{"formula": "ordered Si0.1Ge0.9", "sg": "I-4m2, No. 119", "case": "+1.6% uniaxial strain along [110]", "xc": "HSE06 hybrid DFT", "lowest ω_opt(Γ) (< 0 if imaginary) [1/cm]": 67.41}
{"formula": "L12 Rh3Ta", "case": "+2.4% uniaxial strain along [001]", "xc": "r2SCAN meta-GGA", "lowest ω_opt(Γ) (< 0 if imaginary) [1/cm]": 112.3}
{"formula": "AuPd", "sg": "I41/amd, No. 141", "xc": "HSE06 hybrid DFT", "lowest ω_opt(Γ) (< 0 if imaginary) [1/cm]": 110.0}
{"formula": "MnMoTa8", "sg": "P-1, No. 2", "xc": "r2SCAN meta-GGA", "lowest ω_opt(Γ) (< 0 if imaginary) [1/cm]": 107.8}
{"formula": "Cs2HfSe3", "sg": "Cmcm", "xc": "DFT (PBEsol)", "lowest ω_opt(Γ) (< 0 if imaginary) [1/cm]": 27.48, "ε_∞ (isotropic average)": 5.127, "direction-averaged n(0)": 2.264}
{"formula": "Ni3N", "sg": "P6322", "case": "+2.4% biaxial strain in the (10-10) plane, other dimensions held", "xc": "DFT (PBEsol)", "lowest ω_opt(Γ) (< 0 if imaginary) [1/cm]": 138.1}
{"formula": "S3Se2TeZr3", "sg": "P3m1, No. 156", "case": "-1.6% biaxial strain in the (0001) plane", "xc": "r2SCAN+D3(BJ)", "lowest ω_opt(Γ) (< 0 if imaginary) [1/cm]": 22.02}
{"formula": "Cu2MgSiSe2Te2", "sg": "C2", "xc": "DFT (PBEsol)", "lowest ω_opt(Γ) (< 0 if imaginary) [1/cm]": 47.82}
{"formula": "Ca2F6Mg", "sg": "P-31m, No. 162", "xc": "r2SCAN meta-GGA", "lowest ω_opt(Γ) (< 0 if imaginary) [1/cm]": -75.88, "ε_∞ (isotropic average)": 2.075, "direction-averaged n(0)": 1.440}
{"formula": "B4Nb2Sc", "sg": "Immm, No. 71", "xc": "PET-OMAD-S (machine-learned potential)", "lowest ω_opt(Γ) (< 0 if imaginary) [1/cm]": 170.0}
{"formula": "Al2AuNb", "sg": "P4/mmm, No. 123", "xc": "r2SCAN meta-GGA", "lowest ω_opt(Γ) (< 0 if imaginary) [1/cm]": 80.80}
{"formula": "Ca2CdO3", "sg": "P-3m1, No. 164", "case": "on the lattice of Ca2MgO3", "xc": "DFT (PBEsol)", "lowest ω_opt(Γ) (< 0 if imaginary) [1/cm]": 129.3, "ε_∞ (isotropic average)": 4.367, "direction-averaged n(0)": 2.090, "optical anisotropy Δn (n_e − n_o)": -0.021}